| crystal | system | theory | remark | result |
|---|---|---|---|---|
| bare tetragonal SrTiO3(001), TiO2-ended | etch step CH3Cl(g) → CH3 (on 1 O) + Cl (on 1 Ti) (CH3Cl breaking its C-Cl bond), 1.21 nm² cell | r2SCAN+rVV10 | - | atomic charge of the reacting Ti atom at the transition state from Bader analysis 2.30 e; atomic charge of the reacting O atom at the transition state from Bader analysis -1.24 e; atomic charge of the reacting C atom at the transition state from Bader analysis 0.12 e; atomic charge of the reacting Cl atom at the transition state from Bader analysis -0.54 e |
| pristine C54-TiSi2(001) | reaction Ru(chd)(CO)3 → C9H7O3Ru* + H* (by C-H scission; Ru(chd)(CO)3 = tricarbonyl(1,3-cyclohexadiene)ruthenium), surface cell area 1.57 nm² | r2SCAN+rVV10 | the slab has a lower form | atoms-in-molecules (AIM) charge of the reacting Ti atom at the transition state 1.38 e; atoms-in-molecules (AIM) charge of the reacting C atom at the transition state -0.45 e; atoms-in-molecules (AIM) charge of the reacting H atom at the transition state -0.42 e |
| bare TiN(100) slab | reaction Si(nPr)Cl3 → Si(nPr)Cl2* + Cl* (Si(nPr)Cl3 = trichloro(propyl)silane), surface cell area 1.16 nm² | r2SCAN+rVV10 | - | atoms-in-molecules (AIM) charge of the reacting Ti atom at the transition state 1.87 e; atoms-in-molecules (AIM) charge of the reacting Si atom at the transition state 2.97 e; atoms-in-molecules (AIM) charge of the reacting Cl atom at the transition state -0.75 e |
| clean anatase TiO2(101) | ligand transfer O* + SOCl2 → O-SOCl* + Cl*, which hands Cl to a top Ti atom (originally bonded to 5 O), 1.55 nm² supercell | r2SCAN+rVV10 | - | atomic charge of the reacting Ti atom at the transition state from Bader analysis 2.32 e; atomic charge of the reacting O atom at the transition state from Bader analysis -1.06 e; atomic charge of the reacting S atom at the transition state from Bader analysis 1.90 e; atomic charge of the reacting Cl atom at the transition state from Bader analysis -0.51 e |